Simulation summary

Within Boltzmann equation in r2SCAN+U, V5CuO12 in C2, no. 5 (remark: without scattering by spins) is found to have a lattice thermal conductivity anisotropy κ_max/κ_min at 300 K (r2SCAN+U, BTE) of 1.60, a lowest directional κL at 300 K (r2SCAN+U, phonon BTE) of 1.07 W/m·K and a r2SCAN+U direction-averaged lattice thermal conductivity κL at 300 K of 1.30 W/m·K. Cu3BaO4 in Cmmm, no. 65 was studied in Boltzmann equation in r2SCAN+U (remark: without scattering by spins), where its lattice thermal conductivity anisotropy κ_max/κ_min at 300 K (r2SCAN+U, BTE) equals 2.50, its lowest directional κL at 300 K (r2SCAN+U, phonon BTE) equals 2.83 W/m·K and its directionally averaged κL at 300 K (BTE, r2SCAN+U) equals 5.55 W/m·K. CoCu2SiO5 in C2/m, no. 12 was studied in Boltzmann equation in r2SCAN+U (remark: without scattering by spins), where its lattice thermal conductivity anisotropy κ_max/κ_min at 300 K (r2SCAN+U, BTE) equals 2.86, its lowest directional κL at 300 K (r2SCAN+U, phonon BTE) equals 2.54 W/m·K and its r2SCAN+U direction-averaged lattice thermal conductivity κL at 300 K equals 4.70 W/m·K. V2SrO5 in Pmmn, no. 59 was studied in Boltzmann equation in r2SCAN+U (remark: without scattering by spins), where its lattice thermal conductivity anisotropy κ_max/κ_min at 300 K (r2SCAN+U, BTE) equals 2.19, its smallest eigenvalue of the κ_lat tensor (r2SCAN+U, T = 300 K) equals 4.57 W/m·K and its directionally averaged κL at 300 K (BTE, r2SCAN+U) equals 7.23 W/m·K. WLuO4 in P2/c, no. 13 was studied in Boltzmann equation in r2SCAN+U (remark: without scattering by spins), where its lattice thermal conductivity anisotropy κ_max/κ_min at 300 K (r2SCAN+U, BTE) equals 1.80, its lowest directional κL at 300 K (r2SCAN+U, phonon BTE) equals 4.53 W/m·K and its r2SCAN+U direction-averaged lattice thermal conductivity κL at 300 K equals 6.61 W/m·K. MgMn2Rh2O8 in Imm2 was studied in Boltzmann equation in r2SCAN+U (remark: without scattering by spins), where its lattice thermal conductivity anisotropy κ_max/κ_min at 300 K (r2SCAN+U, BTE) equals 1.16, its lowest directional κL at 300 K (r2SCAN+U, phonon BTE) equals 38.41 W/m·K, its directionally averaged κL at 300 K (BTE, r2SCAN+U) equals 40.92 W/m·K and its κl,avg at T = 300 K and grain size d = 20 nm from r²SCAN+U equals 6.75 W/m·K. MoCu3La4O12 in P21/m, no. 11 was studied in Boltzmann equation in r2SCAN+U (remark: without scattering by spins), where its lattice thermal conductivity anisotropy κ_max/κ_min at 300 K (r2SCAN+U, BTE) equals 1.31, its lowest directional κL at 300 K (r2SCAN+U, phonon BTE) equals 1.67 W/m·K and its r2SCAN+U direction-averaged lattice thermal conductivity κL at 300 K equals 1.86 W/m·K. Within Boltzmann equation in r2SCAN+U, CuCrO4 (copper chromate) in P-1, no. 2 (remark: without scattering by spins) is found to have a lattice thermal conductivity anisotropy κ_max/κ_min at 300 K (r2SCAN+U, BTE) of 3.86, a lowest directional κL at 300 K (r2SCAN+U, phonon BTE) of 1.74 W/m·K, a directionally averaged κL at 300 K (BTE, r2SCAN+U) of 4.43 W/m·K and a κl,avg at T = 300 K and grain size d = 50 nm from r²SCAN+U of 2.9 W/m·K. Within Boltzmann equation in r2SCAN+U, CaCoTi(PO4)3 in R3c (remark: without scattering by spins) is found to have a lattice thermal conductivity anisotropy κ_max/κ_min at 300 K (r2SCAN+U, BTE) of 1.02, a lowest directional κL at 300 K (r2SCAN+U, phonon BTE) of 1.83 W/m·K and a r2SCAN+U direction-averaged lattice thermal conductivity κL at 300 K of 1.86 W/m·K. Within Boltzmann equation in r2SCAN+U, MoWO4 in Cmmm, no. 65 (remark: without scattering by spins) is found to have a lattice thermal conductivity anisotropy κ_max/κ_min at 300 K (r2SCAN+U, BTE) of 2.58, a lowest directional κL at 300 K (r2SCAN+U, phonon BTE) of 25.72 W/m·K and a r2SCAN+U direction-averaged lattice thermal conductivity κL at 300 K of 39.87 W/m·K. NiMg3O4 in Pm-3m, no. 221 was studied in Boltzmann equation in r2SCAN+U (remark: without scattering by spins), where its lattice thermal conductivity anisotropy κ_max/κ_min at 300 K (r2SCAN+U, BTE) equals 1.00, its smallest eigenvalue of the κ_lat tensor (r2SCAN+U, T = 300 K) equals 38.13 W/m·K and its directionally averaged κL at 300 K (BTE, r2SCAN+U) equals 38.13 W/m·K. Within Boltzmann equation in r2SCAN+U, Ti2MnZnO6 in R3, no. 146 (remark: without scattering by spins) is found to have a lattice thermal conductivity anisotropy κ_max/κ_min at 300 K (r2SCAN+U, BTE) of 1.24, a lowest directional κL at 300 K (r2SCAN+U, phonon BTE) of 5.05 W/m·K, a directionally averaged κL at 300 K (BTE, r2SCAN+U) of 5.86 W/m·K and a κl,avg at T = 300 K and grain size d = 50 nm from r²SCAN+U of 3.4 W/m·K.